First-principles data

Calculations on monoclinic HfZrSiO6 (C2/c) with PBE yield a magnetic moment per atom of 0.0 μB per atom.
Calculations on ZrGeSi (Cmcm) with r2SCAN yield a formation energy from the elements of -0.6 eV atom⁻¹.
Calculations on rhombohedral TiSiSe3 (R-3) (double counting: following, kelvin: 600) with PBEsol+DMFT at 600 K, paramagnetic yield a theoretical paramagnetic-phase band gap from dynamical mean-field theory of 0.0 eV, a m*/m_DFT from DMFT of 1.6, a linear specific-heat coefficient γ (DMFT, per f.u.) of 13.4 mJ/(mol K²), a largest persistent on-site moment along one axis in the paramagnetic DMFT solution of 0.5 μ_B and a max. local √⟨m_z²⟩ (DMFT) of 1.54 μ_B.
Calculations on tetragonal aluminum rhenium technetium oxide AlReTcO6 (P4_2nm) with r2SCAN yield a calculated density of 7.48 g/cm^3, a formation energy ΔEcp relative to the most competing phases of 10 meV per atom and a cohesive energy Ec of 5.96 eV atom⁻¹.
Calculations on trigonal chromium vanadium selenide Cr2V3Se6 (P-31m) with r2SCAN yield a V/N of 19 Å3/atom.
With HSE06, we obtain for AlAsO3 (P6322) a theoretical minimum direct energy gap of 5.55 eV.
With r2SCAN+U, we obtain for tetragonal rubidium vanadium fluoride Rb7V2F11 (I4/mmm) a calculated density of 3.97 g/cm^3 and a formation energy ΔEcp relative to the most competing phases of 11 meV per atom.
Calculations on trigonal Y2Te3 (yttrium sesquitelluride) (P-31m) with PBE yield a theoretical minimum direct energy gap of 1.44 eV.
As measured, Rb2MoO4 (C2/m) has a density of 3.877 g/cm³ (I, monoclinic, X-ray powder diffraction). Calculations on monoclinic rubidium molybdate with PBE yield a calculated density of 3.67 g/cm^3, a formation energy ΔEcp relative to the most competing phases of -175 meV per atom and a cohesive energy Ec of 5.04 eV atom⁻¹.
Calculations on cubic intermetallic ThAuAl (F-43m) with r2SCAN yield a theoretical minimum direct energy gap of 0.28 eV.
With r2SCAN, we obtain for hexagonal europium silver phosphide EuAgP (P6_3/mmc) a magnetic moment per atom of 2.3 μB per atom.
Calculations on tetragonal intermetallic ZrTiAg (I4mm) with r2SCAN yield a formation energy from the elements of -0.1 eV atom⁻¹.
As measured, C3N4 (cubic (c-C3N4), primitive) has a density of 2.62 g/cm³ (X-ray density, recovered to ambient, X-ray diffraction). With r2SCAN+rVV10, we obtain for C3N4 (P1) a calculated density of 2.11 g/cm^3, a formation energy ΔEcp relative to the most competing phases of 264 meV per atom and a cohesive energy Ec of 5.81 eV atom⁻¹.
With r2SCAN, we obtain for T2-phase Nb5GeB2 a calculated density of 8.04 g/cm^3, a formation energy ΔEcp relative to the most competing phases of -37 meV per atom, a cohesive energy Ec of 6.73 eV atom⁻¹ and a DOS at the Fermi level of 0.37 per eV per atom.
With HSE06, we obtain for orthorhombic Sr4N2Se (Cmcm) a theoretical bandgap of 1.2 eV.
With r2SCAN+U, we obtain for CrNbO4 (Cmcm) a largest site-resolved magnetic moment of 2.44 μ_B, a magnetic polarization J of 0.00 T and a FM stabilisation energy against the most favourable competing order of -3.2 meV per magnetic atom.